r2SCAN predicts that GeSiTi (space group C2/c) has a superconducting Tc (mu* = 0.10) of 0.22 K and a superconducting Tc (mu* = 0.16) of 0.00 K. PBEsol + SOC predicts that NiAs-type PtSb (space group P6₃/mmc) has a superconducting Tc (mu* = 0.10) of 2.2 K and a superconducting Tc (mu* = 0.16) of 1.0 K. r2SCAN gives CrB-type ScSi a superconducting Tc (mu* = 0.10) of 0.00 K and a superconducting Tc (mu* = 0.16) of 0.00 K. r2SCAN predicts that ordered BaMg₂.₅Zn₂.₅ (space group Pmmm) has a superconducting Tc (mu* = 0.10) of 1.2 K and a superconducting Tc (mu* = 0.16) of 0.32 K. r2SCAN gives rock salt SY (space group Fm3̄m) a superconducting Tc (mu* = 0.10) of 5.9 K and a superconducting Tc (mu* = 0.16) of 3.2 K. r2SCAN gives RhTe (space group P6₃/mmc) a superconducting Tc (mu* = 0.10) of 3.6 K and a superconducting Tc (mu* = 0.16) of 1.7 K. r2SCAN predicts that NbPd₄ (space group I4/m) has a superconducting Tc (mu* = 0.10) of 0.00 K and a superconducting Tc (mu* = 0.16) of 0.00 K. r2SCAN predicts that B2 IrSc has a superconducting Tc (mu* = 0.10) of 0.00 K and a superconducting Tc (mu* = 0.16) of 0.00 K.